Computed values

| Compound | System | Method | Remark | Result |
|---|---|---|---|---|
| isolated Mg⁰–Cs⁰ atom pair | lowest state identified, spin-unrestricted SCF | scalar-relativistic r²SCAN | - | excess of α over β electrons at an interatomic distance of 1.3 Å 1; excess of α over β electrons at an interatomic distance of 1.4 Å 1; excess of α over β electrons at an interatomic distance of 1.5 Å 1; excess of α over β electrons at an interatomic distance of 1.6 Å 1; excess of α over β electrons at an interatomic distance of 1.8 Å 1; excess of α over β electrons at an interatomic distance of 2 Å 1 |
| isolated F⁰–Ti⁰ atom pair | lowest state identified, spin-unrestricted SCF | scalar-relativistic CCSD(T) | unlike r2SCAN's | excess of α over β electrons at an interatomic distance of 1 Å 1; excess of α over β electrons at an interatomic distance of 1.4 Å 1; excess of α over β electrons at an interatomic distance of 1.5 Å 1 |
| an isolated pair of neutral S and Rb atoms | lowest electronic state found, spin-unrestricted | scalar-relativistic r²SCAN | - | excess of α over β electrons at an interatomic distance of 0.2 Å 1; excess of α over β electrons at an interatomic distance of 0.25 Å 1; excess of α over β electrons at an interatomic distance of 0.3 Å 1; excess of α over β electrons at an interatomic distance of 0.35 Å 1; excess of α over β electrons at an interatomic distance of 0.4 Å 1; excess of α over β electrons at an interatomic distance of 0.45 Å 1 |
| an isolated pair of neutral He and Rh atoms | lowest electronic state found, spin-unrestricted | scalar-relativistic r²SCAN | - | excess of α over β electrons at an interatomic distance of 0.7 Å 1; excess of α over β electrons at an interatomic distance of 0.8 Å 1; excess of α over β electrons at an interatomic distance of 0.9 Å 1; excess of α over β electrons at an interatomic distance of 1 Å 1; excess of α over β electrons at an interatomic distance of 1.1 Å 1; excess of α over β electrons at an interatomic distance of 1.2 Å 1 |